Computed values

compound  symmetry  case  theory  remark  result
Zr2Co6Cu6P7  Pm  -  LDA  doubtful: it includes the strain energy of another functional's geometry  formation energy per atom -0.5 eV atom⁻¹
6H-ZnS(10-10) surface  -  film thickness 11.1 Å  PBE  -  average nearest-neighbor distance 2.268 Å; slab thickness d between the centres of the outermost atoms 10.52 Å; minimum distance between any two atoms 2.106 Å
Sn4Bi2Se7  C2/m, #12  -  r2SCAN  doubtful: the average over energy may be far from the value at the Fermi level itself, and can even change the other way  electronic DOS in a window of about ±0.4 eV centered on the Fermi energy 0.123 states/eV per atom
Ba3P4  Cc  -  PBE  -  calculated largest spacing between adjacent energy levels near the Fermi level 0.492 eV; calculated E_LUMO − E_HOMO 0.492 eV
α-LiAlO2(11-20) surface  -  film thickness 4.2 Å  PBE  -  ionization potential (IP) 5.3 eV
TaNbTe8  P422, #89  -  PET-MAD-S 1.6 (machine-learned potential)  -  second-order elastic constant C44 10.96 GPa; Hill-averaged Poisson ratio 0.227; polycrystalline longitudinal sound velocity 2.766 km s⁻¹; transverse elastic wave velocity in the polycrystal 1.644 km s⁻¹; θD from elastic constants 173.7 K
YSc2InN4  I-4m2, #119  -  PBE  -  conduction-band effective mass 0.31 m_e
Mo3VS8  Imm2, #44  -  PBE+D3(BJ)  -  a-axis lattice constant 3.148 Å; b-axis lattice constant 23.72 Å; lattice constant c 5.458 Å
NaHF2  R-3m, #166  Ca_Na, 1/8 substitution  PBEsol  -  ΔE_sub 0.3 eV
Y2Hf2O7  C2/m, #12  -  r2SCAN  -  formation energy per atom -3.8 eV atom⁻¹
Ga4AlP5  R3m, #160  -  r2SCAN  -  average volume per atom 20 Å^3/atom
Pb4SnSe5(100) surface  I4/mmm, #139  film thickness 4.3 Å  LDA  -  EA 3.6 eV
alpha-Rh2O3(0001) surface  -  film thickness 6.9 Å  r2SCAN  -  ionization potential (IP) 5.0 eV
YScN2  P4/mmm  (110) surface, 7.1 Å film  WC  -  EA 2.8 eV
marcasite FeTe2  Pnnm  (001) surface, 7.7 Å film  PBEsol  -  electronic DOS in a window of about ±0.2 eV centered on the Fermi energy 0.457 states/eV per atom; spin polarization P close to the Fermi level -79.76 %; maximum local spin moment 1.914 Bohr magnetons
Ag2PdSn(100) surface  Pmmn, #59  film thickness 7.0 Å  PET-MAD-S 1.6 (machine-learned potential)  -  specific surface energy 0.9 J/m²
GaAlSb2  R3m  (11-20) surface, 8.6 Å film  HSE06@PBE  -  EA 3.8 eV
wurtzite BeO(10-10) surface  -  film thickness 4.7 Å  PBE  doubtful: it includes the strain energy of another functional's geometry  specific surface energy 1.8 J/m²
In4AlP5(11-20) surface  R3m, #160  film thickness 4.1 Å  PBEsol  -  specific surface energy 0.6 J/m²
Li3Al2GaO6(010) surface  C2/m, #12  film thickness 12.8 Å  PBE  -  EA 2.4 eV
RuFe2Ni  P4/mmm  (110) surface, 4.2 Å film  PBE  -  calculated E_gap 0.0 eV
Mn2Fe2Pt5Ni7  P2  -  PBE  -  magnetic moment per atom 1.2 Bohr magnetons per atom
Ti2Ta2NbVC6  Amm2, #38  -  PBEsol  -  average volume per atom 10 Å^3/atom
In2Al5AsSb6  Cm, #8  -  PBEsol  -  mean interatomic distance between antimony and its 4 nearest neighbouring atoms 2.708 Å